r2SCAN meta-GGA gives InGaAlN3 in P3m1 (-2% biaxial strain in the (11-20) plane) a cell length a of 3.226 Å, a cell parameter along the c axis of 7.920 Å, a ρ of 5.801 g cm⁻³, a mean nearest-neighbor separation of 1.918 Å, a shortest In–neighbor distance in the first coordination shell of 2.069 Å and a largest In–ligand distance in the first coordination shell of 2.155 Å.

r2SCAN meta-GGA gives ZrRuRhGa in F-43m a cell length a of 6.265 Å, a ρ of 9.859 g cm⁻³, a mean nearest-neighbor separation of 2.713 Å, a shortest Zr–neighbor distance in the first coordination shell of 2.713 Å and a largest Zr–ligand distance in the first coordination shell of 2.713 Å.